DFT results

Formula & Space group & Functional & Lowest optical phonon frequency at Γ (imaginary shown as negative) [1/cm] \\
\hline
ZrSn2S6 & P-31m, trigonal & rVV10 & -49.12 \\
Heusler TiPd2In & - & PET-OMat-S (machine-learned potential) & 78.08 \\
Pd7Al3 & C2/m, monoclinic & DFT-PBEsol & 87.25 \\
SrAgBiSe3 & P21/m, monoclinic & DFT-PBEsol & 32.38 \\
HfTi2AlN & Cmcm, orthorhombic & SevenNet-l3i5 (machine-learned potential) & 73.70 \\
Ti4NbCo5 & P4/mmm, tetragonal & PET-OMat-S (machine-learned potential) & 62.42 \\
Fe5PtPdNi3 & Amm2, orthorhombic & PET-OMat-S (machine-learned potential) & 94.40 \\
Sr3Pd2Ge4 & C2/m, monoclinic & DFT-PBEsol & 61.50 \\
TaPt3Ni & C2/c & DFT-PBEsol & 73.99 \\
YTlGeBr6 & P312 & DFT-PBEsol & 19.89 \\
ZrNiGe & P63mc, hexagonal & PET-OMat-S (machine-learned potential) & 133.4 \\
MnCr2O8 & P-3 & rVV10 & 73.93 \\
Nb2BAs & P63/mmc, hexagonal & SevenNet-0 (machine-learned potential) & 61.10 \\
Ti5AlSb2 & I4/mcm & DFT-PBEsol & 79.98 \\
BaSrCdPBi & Cmc21, orthorhombic & PET-OMat-S (machine-learned potential) & 35.85 \\
Sc3SiSe2 & C2/c & PET-OMat-S (machine-learned potential) & 105.2 \\
WMoRu6 & P-3m1, trigonal & PET-OMAD-S (machine-learned potential) & 83.90 \\
Ta4Nb2C5 & C2/m, monoclinic & DFT-PBEsol & 138.4 \\
TiCuAl & P-6m2 & PET-OMat-S (machine-learned potential) & 95.31 \\
Hf5S7Se3 & Cm, monoclinic & rVV10 & 43.95 \\
PdAuSn & I4mm, tetragonal & MACE-MPA-0 (machine-learned potential) & 81.34 \\
Sc7Co2S2 & Imm2, orthorhombic & PET-OMat-S (machine-learned potential) & 97.32 \\
In2GaAlTe4 & C2, monoclinic & PET-OMat-S (machine-learned potential) & 16.61 \\
Ag3Zn3Al & P63/m, hexagonal & DFT-PBEsol & 60.47 \\